Calculated properties

Compound & System & Functional & Remark & Reaction energy for separately adsorbed reactants and products [eV] \\
\hline
elementary step CH$_{3}$OH* → CH$_{3}$* + OH* on Rh(211) at an Cl precoverage of 5.6 nm⁻² & A = 1.07 nm² & RPBE//rev-vdW-DF2 & not checked against measurements & 0.41 \\